Simulation summary

Crystal  Symmetry  System  Method  Remark  a_iso(²⁷Al) [MHz]  b(²⁷Al) = (A∥ − A_iso)/2 [MHz]
aluminum nitride AlN  -  V_N defect, charge 0, spin 1/2, about Cs symmetry, nucleus: Al with 4 N at 1.88 to 1.89 Å, 3.05 Å from the atom with the most spin  DFT-HSE06  the isotropic part lacks core polarization  20.2  1.68
alpha-Al2O3  R-3c  C on Al's site next to N on O's site, charge +1, spin 1/2, about C1 symmetry, nucleus: Al with 5 O at 1.84 to 1.97 Å and 1 N at 2.05 Å, 2.05 Å from the atom with the most spin  PBEsol on HSE06 geometries  this charge is never the stable one; the isotropic part lacks core polarization  -7.58  1.39